First-principles data

Formula, Space group, Case, Functional, Remark, Result
Ti3RuCu2, P4/mmm, "Vac_{Ru}^{0}, simulation box of 24 atoms", N12, doubtful, total magnetic moment per cell 3.611 μB
Pd5NiGeSi2, Amm2, "(010) surface, 16.9 Å film", r2SCAN+rVV10, -, work function Φ 4.7 eV
Mg2CoAl3, P63/mmc, "Vac_{Mg}^{0}, simulation box of 36 atoms", r2SCAN+rVV10, -, average DOS within approximately ±0.4 eV of the Fermi level 0.511 states/eV per atom
MnNiN2, I-42d, "(110) face, film thickness 9.0 Å", DFT-PBEsol, -, work function Φ 5.1 eV
BiSb2Te3, P-3m1, "Vac_{Te}^{0} (next to 3 Sb), 48-atom host supercell, chemical potentials taken from the elemental phases", r2SCAN+D4, doubtful: it includes the strain energy of another functional's geometry, formation enthalpy 1.8 eV
Mg4RhPd2Au, R-3m, "(11-20) surface, 8.9 Å film", DFT (r2SCAN), -, calculated E_g 0.0 eV
Sr2Rh4InAs3, C222, -, HISS, -, average DOS within approximately ±0.4 eV of the Fermi level 0.354 states/eV per atom
TaNbPd, P4/nmm, "Nb_{Ta}^{0}, simulation box of 24 atoms", r2SCAN+SOC, -, average DOS within approximately ±0.4 eV of the Fermi level 0.743 states/eV per atom
CuSn2GaO4, C2/m, "(100) face, film thickness 5.6 Å", SevenNet-l3i5 (machine-learned potential), -, E_surf 0.2 J/m²
NbMo, P4/nmm, "(100) face, film thickness 4.5 Å", HSEsol, -, calculated E_g 0.0 eV
Sc2GaAl2N5, R3m, "Hg_{Al} (site 2 of 2), 1 of 8 replaced", r2SCAN+rVV10, -, total magnetic moment per cell 1 μB; maximum local spin moment 0.157 μB
ScHf2Ga9, P4/mmm, "Ga_{Sc}^{0}, simulation box of 48 atoms", HISS, -, average DOS within approximately ±0.4 eV of the Fermi level 0.305 states/eV per atom